MACE-MPA-0 (machine-learned potential) gives CoAg (R-3m) an E − E(Cmmm) of -44.22 meV per atom.